Simulation summary

r2SCAN+U run on orthorhombic TlHg₂MoF₆ (Immm, No. 71) finished: n-type DOS effective mass = 7.7 m_e, effective conduction band density of states (300 K) = 5.3e+20 cm⁻³, E(next same-spin CB) − E(lowest CB) = 0.02 eV, spin splitting between the conduction band edges = 0.58 eV, effective mass (holes) = 2.8 m_e, hole density-of-states effective mass = 2.6 m_e
r2SCAN+rVV10 run on monoclinic Ba₆PdS₅ (C2/m, No. 12) finished: n-type DOS effective mass = 3.2 m_e, effective conduction band density of states (300 K) = 1.4e+20 cm⁻³, ΔE to next CB = 0.17 eV, effective mass (holes) = 2.1 m_e, hole density-of-states effective mass = 5.5 m_e, effective density of states for holes at T = 300 K = 3.2e+20 cm⁻³
r2SCAN+rVV10 run on orthorhombic Mg(XeF₂)₂(AsF₆)₂ (Pbam, No. 55) finished: n-type DOS effective mass = 5.9 m_e, effective conduction band density of states (300 K) = 3.6e+20 cm⁻³, ΔE to next CB = 0.00 eV, effective mass (holes) = 6.6 m_e, hole density-of-states effective mass = 12 m_e, effective density of states for holes at T = 300 K = 9.8e+20 cm⁻³
r²SCAN run on monoclinic Li₅AlS₄ (P2₁/m, No. 11) finished: n-type DOS effective mass = 0.61 m_e, effective conduction band density of states (300 K) = 1.2e+19 cm⁻³, ΔE to next CB = 0.44 eV, effective mass (holes) = 1.0 m_e, hole density-of-states effective mass = 2.0 m_e, effective density of states for holes at T = 300 K = 7.3e+19 cm⁻³
r2SCAN+U+rVV10 run on monoclinic KHgNiCl₆ (C2, No. 5) finished: n-type DOS effective mass = 4.0 m_e, effective conduction band density of states (300 K) = 2e+20 cm⁻³, E(next same-spin CB) − E(lowest CB) = 3.69 eV, spin splitting between the conduction band edges = 3.06 eV, effective mass (holes) = 5.0 m_e, hole density-of-states effective mass = 3.4 m_e
r²SCAN run on monoclinic RbK₄H₅ (C2/m, No. 12) finished: n-type DOS effective mass = 1.3 m_e, effective conduction band density of states (300 K) = 3.6e+19 cm⁻³, ΔE to next CB = 0.86 eV, effective mass (holes) = 1.8 m_e, hole density-of-states effective mass = 5.5 m_e, effective density of states for holes at T = 300 K = 3.3e+20 cm⁻³
r²SCAN run on rhombohedral Na₄MgNp₃N₈ (R-3m, No. 166) finished: n-type DOS effective mass = 4.5 m_e, effective conduction band density of states (300 K) = 2.4e+20 cm⁻³, E(next same-spin CB) − E(lowest CB) = 0.03 eV, spin splitting between the conduction band edges = 0.16 eV, effective mass (holes) = 17 m_e, hole density-of-states effective mass = 9.4 m_e
r²SCAN run on MgZnSnO4 (Imma) finished: n-type DOS effective mass = 0.28 m_e, effective conduction band density of states (300 K) = 3.7e+18 cm⁻³, ΔE to next CB = 2.97 eV, effective mass (holes) = 2.3 m_e, hole density-of-states effective mass = 6.3 m_e, effective density of states for holes at T = 300 K = 3.9e+20 cm⁻³
r2SCAN+rVV10 run on triclinic C₁₈H₂₀N₄ (P-1, No. 2) finished: n-type DOS effective mass = 3.4 m_e, effective conduction band density of states (300 K) = 1.5e+20 cm⁻³, ΔE to next CB = 0.06 eV, effective mass (holes) = 5.0 m_e, hole density-of-states effective mass = 11 m_e, effective density of states for holes at T = 300 K = 9.1e+20 cm⁻³
r²SCAN run on Sr4Zn3F14 (P-62m) finished: n-type DOS effective mass = 0.58 m_e, effective conduction band density of states (300 K) = 1.1e+19 cm⁻³, ΔE to next CB = 2.77 eV, effective mass (holes) = 14 m_e, hole density-of-states effective mass = 21 m_e, effective density of states for holes at T = 300 K = 2.4e+21 cm⁻³
r2SCAN+rVV10 run on triclinic Li₂CaZrCl₈ (P-1, No. 2) finished: n-type DOS effective mass = 4.3 m_e, effective conduction band density of states (300 K) = 2.3e+20 cm⁻³, ΔE to next CB = 0.20 eV, effective mass (holes) = 5.4 m_e, hole density-of-states effective mass = 5.5 m_e, effective density of states for holes at T = 300 K = 3.2e+20 cm⁻³
r2SCAN+U run on tetragonal CrTiGeO₆ (P4₂nm, No. 102) finished: n-type DOS effective mass = 10 m_e, effective conduction band density of states (300 K) = 8.5e+20 cm⁻³, E(next same-spin CB) − E(lowest CB) = 0.00 eV, effective mass (holes) = 1.9 m_e, hole density-of-states effective mass = 1.8 m_e, effective density of states for holes at T = 300 K = 6.2e+19 cm⁻³
r2SCAN+rVV10 run on cubic Li₆PbI₈ (Fm-3m, No. 225) finished: n-type DOS effective mass = 1.2 m_e, effective conduction band density of states (300 K) = 3.1e+19 cm⁻³, ΔE to next CB = 0.81 eV, effective mass (holes) = 1.3 m_e, hole density-of-states effective mass = 4.8 m_e, effective density of states for holes at T = 300 K = 2.6e+20 cm⁻³
r2SCAN+rVV10 run on rhombohedral Rb₄Dy₃ScSe₈ (R-3m, No. 166) finished: n-type DOS effective mass = 0.89 m_e, effective conduction band density of states (300 K) = 2.1e+19 cm⁻³, ΔE to next CB = 0.03 eV, effective mass (holes) = 0.67 m_e, hole density-of-states effective mass = 1.4 m_e, effective density of states for holes at T = 300 K = 4.1e+19 cm⁻³
r²SCAN run on TlCd2PaO6 (R3) finished: n-type DOS effective mass = 0.54 m_e, effective conduction band density of states (300 K) = 9.8e+18 cm⁻³, ΔE to next CB = 1.26 eV, effective mass (holes) = 1.4 m_e, hole density-of-states effective mass = 4.0 m_e, effective density of states for holes at T = 300 K = 2e+20 cm⁻³
r²SCAN run on CdZnTiO4 (Cmcm) finished: n-type DOS effective mass = 0.63 m_e, effective conduction band density of states (300 K) = 1.3e+19 cm⁻³, ΔE to next CB = 0.82 eV, effective mass (holes) = 1.8 m_e, hole density-of-states effective mass = 1.9 m_e, effective density of states for holes at T = 300 K = 6.4e+19 cm⁻³
r2SCAN+rVV10 run on Na2LiInSb2 (Ibam) finished: n-type DOS effective mass = 0.39 m_e, effective conduction band density of states (300 K) = 6.2e+18 cm⁻³, ΔE to next CB = 1.13 eV, effective mass (holes) = 0.45 m_e, hole density-of-states effective mass = 0.89 m_e, effective density of states for holes at T = 300 K = 2.1e+19 cm⁻³
r²SCAN run on rhombohedral KNi₂S₃ (R-3m, No. 166) finished: n-type DOS effective mass = 1.2 m_e, effective conduction band density of states (300 K) = 3.2e+19 cm⁻³, ΔE to next CB = 0.47 eV, effective mass (holes) = 5.6 m_e, hole density-of-states effective mass = 15 m_e, effective density of states for holes at T = 300 K = 1.5e+21 cm⁻³
r2SCAN+U run on triclinic Mn₃CrP₆Te₂O₂₄ (P1, No. 1) finished: n-type DOS effective mass = 11 m_e, effective conduction band density of states (300 K) = 9.8e+20 cm⁻³, E(next same-spin CB) − E(lowest CB) = 1.40 eV, spin splitting between the conduction band edges = 1.40 eV, effective mass (holes) = 18 m_e, hole density-of-states effective mass = 7.2 m_e
r²SCAN run on rhombohedral YAlH₆ (R-3m, No. 166) finished: n-type DOS effective mass = 0.41 m_e, effective conduction band density of states (300 K) = 6.6e+18 cm⁻³, ΔE to next CB = 1.38 eV, effective mass (holes) = 0.56 m_e, hole density-of-states effective mass = 2.9 m_e, effective density of states for holes at T = 300 K = 1.2e+20 cm⁻³
r2SCAN+rVV10 run on triclinic NpSe₄Br₆ (P-1, No. 2) finished: n-type DOS effective mass = 1.9 m_e, effective conduction band density of states (300 K) = 6.8e+19 cm⁻³, E(next same-spin CB) − E(lowest CB) = 0.61 eV, spin splitting between the conduction band edges = 0.02 eV, effective mass (holes) = 1.6 m_e, hole density-of-states effective mass = 1.2 m_e
r²SCAN run on Rb2KCuF6 (Fm-3m) finished: n-type DOS effective mass = 31 m_e, effective conduction band density of states (300 K) = 4.3e+21 cm⁻³, E(next same-spin CB) − E(lowest CB) = 0.00 eV, hole density-of-states effective mass = 38 m_e, effective density of states for holes at T = 300 K = 5.9e+21 cm⁻³, energy separation to the next valence band of the same spin = 0.00 eV
r2SCAN+U run on trigonal Sr₃NiOs₂O₉ (P-3m1, No. 164) finished: n-type DOS effective mass = 14 m_e, effective conduction band density of states (300 K) = 1.2e+21 cm⁻³, E(next same-spin CB) − E(lowest CB) = 0.00 eV, effective mass (holes) = 2.7 m_e, hole density-of-states effective mass = 11 m_e, effective density of states for holes at T = 300 K = 9.5e+20 cm⁻³
r²SCAN run on orthorhombic InBF₄ (Pnma, No. 62) finished: n-type DOS effective mass = 1.3 m_e, effective conduction band density of states (300 K) = 3.6e+19 cm⁻³, ΔE to next CB = 0.00 eV, effective mass (holes) = 8.2 m_e, hole density-of-states effective mass = 14 m_e, effective density of states for holes at T = 300 K = 1.3e+21 cm⁻³
r2SCAN+rVV10 run on triclinic C₃₀H₂₆CuN₄O₄ (P-1, No. 2) finished: n-type DOS effective mass = 12 m_e, effective conduction band density of states (300 K) = 1e+21 cm⁻³, E(next same-spin CB) − E(lowest CB) = 1.45 eV, spin splitting between the conduction band edges = 1.45 eV, effective mass (holes) = 38 m_e, hole density-of-states effective mass = 8.1 m_e
r²SCAN run on monoclinic LaO(OH) (P2₁/m, No. 11) finished: n-type DOS effective mass = 0.58 m_e, effective conduction band density of states (300 K) = 1.1e+19 cm⁻³, ΔE to next CB = 0.50 eV, effective mass (holes) = 3.2 m_e, hole density-of-states effective mass = 3.2 m_e, effective density of states for holes at T = 300 K = 1.5e+20 cm⁻³
r2SCAN+rVV10 run on cubic ZnTa₄Te₄Se₄ (F-43m, No. 216) finished: n-type DOS effective mass = 2.9 m_e, effective conduction band density of states (300 K) = 1.2e+20 cm⁻³, ΔE to next CB = 0.20 eV, effective mass (holes) = 0.67 m_e, hole density-of-states effective mass = 1.5 m_e, effective density of states for holes at T = 300 K = 4.8e+19 cm⁻³
r²SCAN run on triclinic AgSeO₄ (P-1, No. 2) finished: n-type DOS effective mass = 10 m_e, effective conduction band density of states (300 K) = 8e+20 cm⁻³, E(next same-spin CB) − E(lowest CB) = 0.11 eV, effective mass (holes) = 4.3 m_e, hole density-of-states effective mass = 6.7 m_e, effective density of states for holes at T = 300 K = 4.3e+20 cm⁻³
r²SCAN run on CaSi2B2O8 (P-1) finished: n-type DOS effective mass = 0.98 m_e, effective conduction band density of states (300 K) = 2.4e+19 cm⁻³, ΔE to next CB = 0.95 eV, effective mass (holes) = 2.7 m_e, hole density-of-states effective mass = 4.6 m_e, effective density of states for holes at T = 300 K = 2.5e+20 cm⁻³
r2SCAN+rVV10 run on monoclinic YSb₃Te₆ (P2₁/m, No. 11) finished: n-type DOS effective mass = 1.0 m_e, effective conduction band density of states (300 K) = 2.6e+19 cm⁻³, ΔE to next CB = 0.01 eV, effective mass (holes) = 0.61 m_e, hole density-of-states effective mass = 0.78 m_e, effective density of states for holes at T = 300 K = 1.7e+19 cm⁻³
r²SCAN run on orthorhombic CsAu (Cmcm, No. 63) finished: n-type DOS effective mass = 0.65 m_e, effective conduction band density of states (300 K) = 1.3e+19 cm⁻³, ΔE to next CB = 1.12 eV, effective mass (holes) = 0.38 m_e, hole density-of-states effective mass = 0.55 m_e, effective density of states for holes at T = 300 K = 1e+19 cm⁻³
r2SCAN+rVV10 run on monoclinic Ac(OH)₂I (P2₁/m, No. 11) finished: n-type DOS effective mass = 0.62 m_e, effective conduction band density of states (300 K) = 1.2e+19 cm⁻³, ΔE to next CB = 0.17 eV, effective mass (holes) = 1.4 m_e, hole density-of-states effective mass = 2.4 m_e, effective density of states for holes at T = 300 K = 9.2e+19 cm⁻³